DFT results

With r²SCAN, we obtain for Al-vacancy-assisted migration of Al-site Nb in fcc aluminum (path: the lowest for long-range travel) (remark: the same calculation in PBEsol missed its lab check) a migration volume (positive if pressure raises the barrier) of -0.6 Å³, a strain derivative of the migration barrier for biaxial strain in the (111) plane (tensile positive), minimum over orientations of -10 meV/%, a highest slope of migration energy vs. tensile biaxial strain in the (111) plane among hop orientations of 18 meV/%, a min. dE_m/dε over orientations (uniaxial stress ∥ [100], tensile ε > 0) of -88 meV/% and a (∂Em/∂ε)_max over orientations, uniaxial stress along [100], tension positive of 46 meV/%.
With HSE, we obtain for Co incorporated on the Zn sublattice in B4 zinc oxide (charge +1, spin 2, about Cs symmetry, nucleus: O with 1 Co at 1.89 Å and 3 Zn at 2.02 to 2.03 Å, 1.89 Å from the atom with the most spin, mean of 3 alike) (remark: the sign means little, as η is near 1) a quadrupolar coupling constant χ of oxygen-17 of 1.21 MHz and a quadrupole asymmetry parameter of 0.98.